DFT results

molecular N$_2$ trapped interstitially in an amorphous In/Ga/Zn oxide, In:Ga:Zn = 3:1:2, next to a void, where at charge 0 it settles as molecular N$_2$, one N forming a 2.56 Å bond to In and the other lacking metal bonds, Fermi level at the bottom of the conduction band, N$_2$ gas as the reference state | HSE06 (relaxed in HSE06) (remark: a learned potential made the glass; not checked against measurements; without dispersion; one site in one model) | formation energy (charge 0): 1.49 eV
individual Mo ad-atom on Mo(110) whose topmost layer has one in four atoms replaced by Zn | r2SCAN+rVV10 (remark: this method missed its lab check on metal adatoms; the added element's arrangement is assumed) | adsorption energy from the free atom (negative if bound): -4.717 eV
Al in Fm-3m, Mn-N pair (Mn on Al's site and interstitial N), 108-site supercell, 1.93 Å apart, sharing no host neighbours, N beside 3 Al | r²SCAN | shortest N-Al distance: 1.84 Å
methylated a-SiO$_2$ slab modeling SiOCH, bearing 2.8 Si-CH$_3$ groups and 1.4 OH groups per nm², (dimethylamino)trimethylsilane adsorbed, cell footprint 1.45 nm² | transition-state theory on ωB97M-V//r2SCAN+rVV10 (remark: not checked against measurements; one patch of a glass that a learned potential made; the slab may have a lower form) | Arrhenius activation energy of molecular desorption (250 °C): 0.72 eV | log10 of the rate constant of molecular desorption in s⁻¹ (150 °C): 9.5 | log10 of the rate constant of molecular desorption in s⁻¹ (250 °C): 11.2 | log10 of the rate constant of molecular desorption in s⁻¹ (350 °C): 12.3 | log10 of the rate constant of molecular desorption in s⁻¹ (450 °C): 13.1